DFT results

## rearranged form of bare monoclinic HfO2(001), then modified (O replaced by 2 F: 2.8 per nm²), recoil ejection of HfF3 from the surface, kick along the outward normal to the group HfF3 as a whole with ligands that it shared with its neighbours, which has 4 Hf-O and 3 F-Hf bonds to the surface and whose Hf lies 1.60 Å below the highest atom, 1.06 nm² cell at 0 K, one trajectory after a recoil of 30.52 eV
r2SCAN molecular dynamics results
magnetic moment enclosed by the atom-centred spheres of the HfF3 at a simulation time of 10.26 fs: 0.00 Bohr magnetons
magnetic moment enclosed by the atom-centred spheres of the HfF3 at a simulation time of 21.46 fs: 0.00 Bohr magnetons
magnetic moment enclosed by the atom-centred spheres of the HfF3 at a simulation time of 33.05 fs: 0.00 Bohr magnetons
magnetic moment enclosed by the atom-centred spheres of the HfF3 at a simulation time of 47.65 fs: 0.00 Bohr magnetons
magnetic moment enclosed by the atom-centred spheres of the HfF3 at a simulation time of 61.62 fs: 0.00 Bohr magnetons
magnetic moment enclosed by the atom-centred spheres of the HfF3 at a simulation time of 76.5 fs: 0.00 Bohr magnetons